According to r²SCAN+U, HgCdNiF6 [P-31c] has a volume of 14 Å^3/atom.

According to r²SCAN+U, TiSb$_{3}$P$_{6}$O$_{24}$ [R3] has a bulk modulus K of 55 GPa.

At the r²SCAN+rVV10 level, Bi$_{2}$Rh [P$\bar{1}$] shows an intensity reflection coefficient at 450 nm of 50 %, an intensity reflection coefficient at 550 nm of 51 %, an intensity reflection coefficient at 633 nm of 53 % and an intensity reflection coefficient at 650 nm of 53 %.

According to HSE06, BiCu$_{3}$ [P$\bar{3}$m1] has a bandgap calculated with spin–orbit coupling (SOC) of 0.00 eV.

According to r²SCAN+U, W$_{2}$O$_{8}$P [P2$_{1}$2$_{1}$2$_{1}$] has an ε$_{1}$ at 633 nm of 2.8 and an imaginary dielectric function ε$_{2}$(633 nm) of 2.4.

According to r2SCAN, In$_{8}$Ba$_{8}$O$_{19}$ [Cm] has an electron density-of-states effective mass of 0.56 mₑ, a conduction band effective density of states N$_{c}$ at 300 K of 1e+19 cm⁻³, an energy separation to the next conduction band of 0.85 eV, a m$_{h}$* of 8.6 mₑ, a m$_{dh}$* of 6.9 mₑ and an effective density of states in the valence band at 300 K of 4.5e+20 cm⁻³.

According to HSE06, PdTl$_{2}$F$_{4}$ [I4/mmm] has a calculated direct band gap of 3.51 eV.

At the r²SCAN+rVV10 level, C$_{3}$H$_{5}$KN$_{2}$O$_{5}$ [Pnnm] shows a formation energy per atom of -1.0 eV per atom.